DFT results

When O on P's site at the P core of the 90° Shockley partial in indium monophosphide [F-43m] (Burgers vector 1/6⟨112⟩, line along ⟨110⟩, glide plane (111), core structure: glide set, with the double-period reconstruction, one defect per 16.7 Å of line) is calculated with r²SCAN (remark: this method missed its lab check in Si; includes the potential of a charged line, which depends on the cell), the segregation energy to the dislocation with E<sub>F</sub> at VBM + 0.49 eV, sign chosen so that positive means attraction is 1.20 eV and the segregation energy to the dislocation with E<sub>F</sub> at VBM + 1.03 eV, sign chosen so that positive means attraction is 2.11 eV. We ran ωB97X-D3(BJ) on the transition state of the gas-phase protolysis MoF5I + HI → MoF4I2 + HF (singlet path) and found that its absolute value of the imaginary frequency is 789 1/cm and its net Hirshfeld charge on the first reactant moiety is -0.05 e. When an additional H atom in a-W<sub>36</sub>Si<sub>14</sub>N<sub>50</sub> (in one cell, at the most stable site, with nearby atoms N 1.03, Si 2.31, W 2.59 Å away) is calculated with r²SCAN (remark: a learned potential made the glass), the Bader charge on H is 0.46 e, the approximate V̄_H per atom is 0.8 Å^3 and the largest shift in a host atom's position (one tungsten atom) is 0.22 angstrom. We ran r²SCAN on a vacancy of Si next to interstitial H in 4H-SiC [P63mc] (in its lowest form at each charge) (remark: the spin is unsure; not checked against measurements) and found that its relaxation volume for q = -1, E<sub>F</sub> at the VBM is 3.0 Å^3, its relaxation volume at charge -1, Fermi level at the bottom of the conduction band is 2.6 Å^3, its linear strain dependence of the formation energy under in-plane biaxial tension on (001), defect charge -1, Fermi level pinned at the valence band edge is -17 meV/% and its strain coefficient of the formation energy for uniaxial stress along [100], tension positive, charge state q = -1, E<sub>F</sub> = VBM is -7 meV/%. When a (001) superlattice of anatase TiO2 and SnO2 (5 and 1 cation planes in turn, stress-free, space group I-4m2, the ideal anatase cell's axes a ≤ b) is calculated with PBEsol (remark: the same calculation in r2SCAN+rVV10 missed its lab check), the soft TO mode frequency for E ∥ a is 107 1/cm, the soft-mode frequency along the b axis is 107 1/cm, the ω<sub>soft</sub> (E ∥ c) is 348 1/cm, the fraction of the a-axis ionic permittivity due to the soft mode is 0.14, the relative contribution of the soft mode to the lattice dielectric constant along b is 0.14 and the ratio of the soft-mode dielectric strength to the ionic permittivity along c is 0.38. We ran r2SCAN + harmonic transition-state theory on chlorine interstitial migration in titanium monoaluminide [P4/mmm] (fastest diffusion direction [001], 1 bar Cl<sub>2</sub>, dilute limit assumed, compound formation neglected) (remark: not checked against measurements; run without spin, though r2SCAN would give the crystal moments) and found that its log₁₀[Φ/(atoms m⁻¹ s⁻¹)] at 100 °C is -33.4, its log₁₀[Φ/(atoms m⁻¹ s⁻¹)] at 400 °C is -10.4 and its log₁₀[Φ/(atoms m⁻¹ s⁻¹)] at 800 °C is 0.3. We ran rev-vdW-DF2 on the surface reaction SiBr<sub>2</sub>Cl_ads → SiBr<sub>2</sub>_ads + Cl_ads on tetragonal MoSi<sub>2</sub>(110) terminated by both Mo and Si atoms (remark: this method missed its lab check; the saddle has no imaginary mode on a rigid slab) and found that its activation energy (E<sub>a</sub>) relative to the adsorbed reactant state is 0.30 eV. When a carbon-for-oxygen substitution (C<sub>O</sub>) in rutile germanium(IV) oxide [P4<sub>2</sub>/mnm] (q = -1, S = 1/2, no electron-phonon scattering, orientational average) is calculated with HSE06 (partly with r2SCAN force constants) + T-matrix and Boltzmann transport (remark: the same calculation in r2SCAN missed its lab check on dopants that give free carriers; the defect's scattering is probably a little low; leaves out scattering by the defect's spin or reorientation), the κ<sub>lat</sub>(300 K) at a defect concentration of 1×10¹⁷ cm⁻³ is 52.5 W/mK, the 300 K lattice thermal conductivity at a defect density of 1E18 cm-3 is 52.4 W/mK, the lattice thermal conductivity κ<sub>l</sub> (300 K, 1e19 defects/cm³) is 52.0 W/mK, the lattice thermal conductivity κ<sub>L</sub> (300 K, 1e20 defects/cm³) is 48.2 W/mK and the lattice thermal conductivity κ<sub>L</sub> (300 K, 1e21 defects/cm³) is 33.2 W/mK. We ran rev-vdW-DF2 on a SiH<sub>3</sub>SiHSiH<sub>3</sub> surface species on the silicon termination of C54-TiSi<sub>2</sub>(111) with CH<sub>3</sub>CH(CH<sub>3</sub>)O preadsorbed at an areal density of 4.4 nm⁻² (1.36 nm² surface supercell) (remark: this method missed its lab check on clean surfaces; the surface itself rearranges; an adsorbed state may be short-lived; the layer has a lower arrangement that the search missed; the search may have missed a lower arrangement of the layer) and found that its formation energy relative to SiH<sub>4</sub>(g) and H<sub>2</sub>(g) is 1.13 eV and its coverage-induced change in adsorption energy from the clean surface (positive if weaker) is 1.87 eV. When a supported Mg_5 cluster on bare ZrN(100) (best structure from the search, no reaction with the substrate) is calculated with r2SCAN+rVV10 (remark: this method missed its lab check; a larger cell may hold a lower, longer shape), the energy released per atom when isolated adatoms aggregate into the cluster (positive if exothermic) is 0.46 eV, the E/atom above the bulk metal is 0.07 eV, the binding energy per atom relative to free atoms (positive = bound) is 1.75 eV and the fragmentation energy into adsorbed clusters of 3 and 2 atoms is 0.94 eV. We ran r2SCAN+rVV10 on the reaction Al(CH3)2* → AlCH3* + CH3* (decomposition of an adsorbed fragment; the group's CH3 moves to a surface Ge atom that is three or more bonds from its site, and its Al atom bonds to a surface Ge atom that is two bonds from its site) at the two atoms of one dimer (Ge-Al(CH3)2 and Ge-CH3) on Ge(001) 2×1 surface without co-adsorbates (surface cell area 2.56 nm²) and found that its ZPE contribution to the activation energy is 0.01 eV. When an O atom (bonded to 1 In, 1 Ga and 2 Zn; 2.95 Å from the defect) at interstitial H (charge +1; as a hydroxyl; nearest metals Ga at 2.5 Å, Zn at 2.6 Å, Zn at 2.8 Å, In at 2.9 Å and In at 2.9 Å) in a-In–Ga–Zn–O with cation ratio In:Ga:Zn = 2:3:1 is calculated with HSE06 on r2SCAN geometries (remark: such values missed their lab check; a learned potential made the glass), the NQCC C_Q for ¹⁷O is -2.21 MHz. We ran r²SCAN on polar orthorhombic (Pca21) ZrO<sub>2</sub> with Ba on 6.25% of the cation sites and W on 6.25% of the cation sites (mechanically free, single SQS configuration Zr<sub>28</sub>Ba<sub>2</sub>W<sub>2</sub>O<sub>64</sub>, uniform polarization flip, spacer layers turn polar and polar layers turn into spacers) (remark: the same calculation in r2SCAN+rVV10 missed its lab check; real films switch at far lower fields) and found that its intrinsic E<sub>c</sub> from the steepest slope of the path (forward) is 6.9 MV/cm and its theoretical intrinsic coercivity from the steepest slope of the polarization-reversal path, backward is 7.2 MV/cm. We ran HSE06 on r2SCAN+rVV10 geometries on rock salt GaN with As on 2.08% of the anion sites (stress-free, Ga48N47As cell) (remark: the same calculation in r2SCAN+rVV10 missed its lab check) and found that its E − E<sub>wz</sub> is 985.1 meV per formula unit. We ran r2SCAN ΔSCF on r2SCAN+rVV10 geometries on a C atom (in a molecule with no bond to the surface; bonded to N and 2 C; C-N 1.36 Å, C-C 1.40 to 1.41 Å) of intact adsorbed benzotriazole on H-covered Ru(0001) (θ = 1 ML, fcc sites) (0.99 nm⁻² coverage) (remark: its lab check passed, but had no case like this; a charge-transfer final state, so the main line may lie higher) and found that its E<sub>B</sub>(C 1s) (E<sub>F</sub> = 0, calibrated to one experimental line) is 285.61 eV. We ran r²SCAN on a tin-for-hafnium substitution complexed with a missing oxygen atom (Sn<sub>Hf</sub>–V<sub>O</sub>) in monoclinic hafnium(IV) oxide (charge -2, on the O site with 3 Hf at 2.04 to 2.14 Å, atom: Sn with 4 O at 2.16 to 2.60 Å, part of the defect) (remark: the vacancy's electrons may be shared out unevenly) and found that its Sn Bader charge q (ground state) is 0.79 e. We ran LAK on r2SCAN geometries on an O atom (bonded to 3 In; 3.35 Å from the defect) at interstitial H (charge +1; as a hydroxyl; nearest metals In at 2.6 Å, In at 2.7 Å, In at 2.7 Å, Zn at 2.9 Å and Ga at 2.9 Å) in a-In–Ga–Zn–O with cation ratio In:Ga:Zn = 5:1:6 (remark: such values missed their lab check; a learned potential made the glass; includes a lasting rearrangement of the glass) and found that its NQCC C_Q for ¹⁷O is 4.88 MHz. When a (001) superlattice of perovskite CaTiO3 and CaZrO3 (1 and 1 cation planes in turn, stress-free, space group P21, pseudocubic axes a ≤ b) is calculated with PBEsol (remark: not checked against measurements), the a-axis length is 3.904 angstrom, the cell parameter along the b axis is 3.914 angstrom, the lattice parameter c is 3.898 angstrom, the volume per f.u. is 59.53 Å^3, the average inter-octahedral bond angle at the shared anions is 148.6 degrees and the maximum deviation of the cell angles from 90° is 1.7 degrees. When the Mn-C pair (Mn on Mo's site and interstitial C) in molybdenum [Im-3m] (separated by 3.52 Å, 2 host atoms adjacent to both, 6 Mo around C, 108-site supercell) is calculated with RPBE on rescaled r2SCAN geometries (remark: not checked against measurements; the functionals find different magnetic states; the interaction reaches far, so further shells and periodic images may matter), the pair binding energy (positive when binding is favorable) is 0.088 eV. We ran r2SCAN+rVV10 on the ligand transfer F* + GeCl4 → Cl* + GeFCl3, which hands Cl to a top Zn atom (originally bonded to 5 F) on ZnF<sub>2</sub>(110) (surface unit cell of 1.65 nm²) (remark: this method missed its lab check on barriers; a more strongly bound state lies off this path) and found that its E<sub>a</sub>,overall (largest rise from any state to a later one, incl. desorption) is 0.85 eV. We ran rev-vdW-DF2//r2SCAN+rVV10 on the etch step H2O2(g) → H2O (near the surface, with no covalent bond to it) + O (on the site's neighbour Si and the site's own Si), with the surface's Si-Si (the named bond) parted (the first reaction of H2O2 near the Si-Si back bond of (*Si)2(*SiH)Si(OH)) on (2×1) Si(100) with one hydrogen atom chemisorbed on each atom of the surface dimers (1.18 nm² supercell) (remark: r2SCAN+rVV10 missed its lab check on barriers; a lower path may exist; another bond may react more easily) and found that its barrier height ΔE‡ above the adsorbed pre-reaction complex is 0.64 eV, its transition-state energy relative to the separated reactants is 0.17 eV and its E<sub>a</sub>,rev is 5.20 eV. We ran r2SCAN+rVV10 on rescaled r2SCAN geometries on Cl trapped at a vacancy of Ir in iridium monosilicide [Pnma] (remark: not checked against measurements; the small cell strains the interstitial, raising its energy) and found that its log10 of the vacancy concentration per host atom required to trap 50% of the Cl at 100 °C is -47.0, its log10 of the vacancy concentration per host atom required to trap 50% of the Cl at 400 °C is -26.1 and its log10 of the vacancy concentration per host atom required to trap 50% of the Cl at 800 °C is -16.4. When Nb on Ga's site in CuAu-ordered GaAlAs2 [P-4m2] (an ordered alloy) is calculated with DD-RSH-CAM (remark: less sure for a partly filled d or f shell), the E(+/0) - E<sub>VBM</sub> is 0.50 eV and the E<sub>CBM</sub> - E(+/0) is 1.51 eV. When the band of the rock of CH2 bonded to C and N (mixed with the rock of CH3 bonded to C; the highest in wavenumber of 3 such; 2 modes per cell) at the reacting site after the step O-H* + Hf(NEt2)4 → O-Hf(NEt2)3* + HNEt2 on α-cristobalite SiO<sub>2</sub>(101) with a single-silanol density of 4.9 nm⁻² (1.6 nm² supercell) is calculated with PBEsol (remark: not checked against measurements; the product may have lower forms; rough, from few k-points), the sum of the two in-plane components of the infrared intensity per cell is 45 km/mol. When the reaction Se-Se + H2 → Se-H + H-Se of one molecule with one Se-Se bond in As<sub>2</sub>Se<sub>3</sub> in the amorphous state (at one typical 2.37 Å bond, attacked Se bonded to 1 Se and 1 As, leaving Se bonded to 1 Se and 1 As at 101° to the bond) is calculated with rev-vdW-DF2 on r2SCAN+rVV10 geometries (remark: not checked against measurements; a learned potential made the glass), the reactant complex energy with respect to the isolated molecule and the empty glass is 0.05 eV. When a near-interface V_Si at SiO<sub>2</sub>/relaxed Si<sub>0.25</sub>Ge<sub>0.75</sub>(001) (2.4 Å inside Si<sub>0.25</sub>Ge<sub>0.75</sub> measured from interface 1, 2 Ge + 2 Si first neighbours, Fermi energy at the top of the Si<sub>0.25</sub>Ge<sub>0.75</sub> valence band, μ_Si referenced to Si) is calculated with HISS (remark: one site in one model; the defect moves or rebonds away from this site; its rebonding leaves an atom further out short of a bond; not converged with the cell's size; not checked against measurements), the formation energy, charge state -3 is 5.90 eV and the formation energy, charge state -4 is 7.13 eV. When the reaction Ge-Se + NH3 → Ge-NH2 + H-Se of one molecule with one Ge-Se bond in GeSe in the amorphous state (single 2.43 Å Ge-Se bond singled out for a low TS, attacked Ge center bearing 2 Se and 2 Ge, outgoing Se attached to 2 Ge with its other bond 94° from the one that breaks) is calculated with PBE0-D3(BJ) on r2SCAN+rVV10 geometries (remark: the same calculation in r2SCAN+rVV10 missed its lab check on reaction energies; a learned potential made the glass; other bonds change too), the ΔE<sub>r</sub> with respect to the isolated gas molecule and the empty glass host (exothermic if < 0) is 0.52 eV. We ran HSE06 on a fluorine-for-nitrogen substitution complexed with a sulfur-for-nitrogen substitution (F<sub>N</sub>–S<sub>N</sub>) in gallium mononitride (total magnetic moment 0 μB for q = +3 and 1 μB for q = +2, metastable configuration at q = +3) (remark: one charge is never the lowest (negative U); the pair isn't bound at some charges) and found that its E(3+/2+) - E<sub>VBM</sub> is 2.10 eV and its E<sub>CBM</sub> - E(3+/2+) is 1.11 eV. When an O atom (bonded to 3 Ga; 2.96 Å from the defect) at an O vacancy holding one H (charge -1; as H on metal; the missing O was bonded to 3 Ga; nearest metals Ga at 1.8 Å, Ga at 1.8 Å, Ga at 1.9 Å, Zn at 3.6 Å and Ga at 3.6 Å) in amorphous Ga-Zn oxide (Ga:Zn = 5:1) is calculated with r²SCAN (remark: such values missed their lab check; a learned potential made the glass; metals trap two of the electrons), the NQCC C_Q for ¹⁷O is 5.37 MHz and the quadrupolar asymmetry is 0.48. We ran HSE06 on a magnesium-for-aluminum substitution complexed with a missing aluminum atom (Mg<sub>Al</sub>–V<sub>Al</sub>) in alpha-aluminum(III) oxide (most stable geometry for each charge state) (remark: the pair may not be bound; not checked against measurements) and found that its E(2−/3−) - E<sub>VBM</sub> is 1.85 eV, its pressure coefficient of ε(-2/-3) − E<sub>V</sub> is 8 meV/GPa and its pressure dependence of the (-2/-3) level depth below E<sub>C</sub>, d(E<sub>C</sub> − E<sub>T</sub>)/dP is 43 meV/GPa. We ran HSE06 on r2SCAN geometries on a Ga atom (bonded to 4 O and 1 H; to 4 O without the defect; 1.81 Å from the defect) at interstitial H (charge -1; as H on metal; nearest metals In at 1.7 Å, Ga at 1.8 Å, Ga at 2.5 Å, Zn at 3.1 Å and Ga at 3.4 Å) in a-In–Ga–Zn–O with cation ratio In:Ga:Zn = 1:2:1 (remark: such values missed their lab check; a learned potential made the glass; usually not the lowest form at this charge; includes a lasting rearrangement of the glass) and found that its C_Q (e²qQ/h) of ⁷¹Ga is 18.8 MHz. We ran rev-vdW-DF2 on W_2 cluster on the clean m-ZrO<sub>2</sub>(-111) surface (best structure from the search, no reaction with the substrate) (remark: the same calculation in r2SCAN+rVV10 missed its lab check; rests on an intact structure that is metastable against reacting with the surface) and found that its energy released per atom when isolated adatoms aggregate into the cluster (positive if exothermic) is 1.55 eV, its energy required to detach a single atom from the cluster onto the bare surface as an isolated adatom is 3.10 eV, its E/atom above the bulk metal is 4.09 eV and its binding energy per atom relative to free atoms (positive = bound) is 4.64 eV.